compound & case & functional & remark & Et − Ev (-1/-2), Si [eV] \\
\hline
Si dangling bond (backed by two O and one Si) with Al in place of the Si near the interface of SiO2 on Si(001) (model 2) & depth in a-SiO2 = 0.9 Å, relative to interface 1 & HSE06 & one site in one model; one charge is only metastable; the defect moves or rebonds away from this site; the carrier is trapped on other atoms nearby; this method missed its lab check & 1.41 \\